PtCoO$_2$ delafossite, (0001) plane strained biaxially by +2.4%, remaining dimensions unchanged / hybrid DFT (HSE06) (remark: without LO-TO splitting) / highest Γ-point phonon frequency 744 1/cm; vs expt.: unstrained PtCoO2 (delafossite, R-3m): highest zone-centre phonon = 728 cm⁻¹ (A1g, highest of Raman-active modes only, Raman scattering)
CaY$_2$Cu$_2$Au (space group #107) / hybrid DFT (HSE06) / mean atomic volume 22.6 Å3/atom